r2SCAN+rVV10//rev-vdW-DF2 predicts that the reaction Mo(C6H6)2* + O* → Mo(C6H6)* + cyclo[CH(O)CHCHCHCHCH]* on Mo(321) (remark: this method puts whole depositions too far uphill; an adsorbate's ring lies on the surface, and has nearly left its metal) has a reaction energy (each species adsorbed separately) of 0.85 eV.
RPBE//rev-vdW-DF2 predicts that the transfer of one oxygen atom from HCOOH* to the surface, leaving CHOH*, on Rh(111) initially covered with 1.3 Cp rings/nm² (periodic surface cell of 1.57 square nanometres) (remark: not checked against measurements) has a reaction energy (each species adsorbed separately) of 0.47 eV.
optB88-vdW//rev-vdW-DF2 predicts that the loss of one O atom from adsorbed CHCHCCHO to the Ir(100) surface, leaving CHCHCCH* and O* (remark: not checked against measurements) has a reaction energy (each species adsorbed separately) of 0.01 eV.
rev-vdW-DF2//r2SCAN+rVV10 predicts that the reaction O-H* + Ni(iPr-amd)2 → O-Ni(iPr-amd)* + HiPr-amd (first ligand exchange; iPr-amd = N,N'-diisopropylacetamidinato) on hydroxylated α-cristobalite SiO2(101) with 4.9 single silanols per nm² (1.63 nm² simulation cell) (remark: not checked against measurements; the path was followed in a higher electronic state) has a reaction energy (from the separated reactants to the adsorbed products, before desorption) of -1.36 eV and a desorption energy of the gaseous product of 0.87 eV.